Within BEEF-vdW, on RPBE's structures, the (111) surface of IrZn2Al4 (Cmcm) (slab: large) is found to have a Cl adsorption energy (BEEF-vdW) of -1.65 eV, a BEEF-vdW-computed energy of adsorption for OH of -1.64 eV and a ΔΔE_ads(Cl − OH) from DFT with BEEF-vdW of -0.01 eV. Within r2SCAN, NbMn2Co4Bi4 (P4/mmm, No. 123) is found to have an atomic volume of 20.3 Å³ per atom. the TlPbIn9Hf3(BO3)14 (0001) surface (R3, No. 146) was studied in r2SCAN, where its specific surface energy equals 0.17 J/m^2. K2SrNi4Ge4 (I4/mmm, No. 139) was studied in r2SCAN, where its density equals 4.34 g/cm³, its energy above the convex hull of competing phases equals 62 meV atom⁻¹, its crystal binding energy relative to isolated atoms equals 3.74 eV/atom and its total DOS at the Fermi energy equals 0.51 per eV per atom. Within r2SCANh, Ca15ScSbO3(SeO3)15 (P1, No. 1) is found to have an E_f of -2.05 eV/atom. Within r2SCAN, the L10 NbIr (112) surface is found to have a WF of 3.86 eV. Within r2SCAN, NaMoN2 (P6_3/mmc, No. 194) is found to have a G-modulus of 72 GPa and a Young's modulus E of 188 GPa. Zn6Ti13O32 (R3, No. 146) was studied in r2SCANh, where its E_f equals -2.95 eV/atom.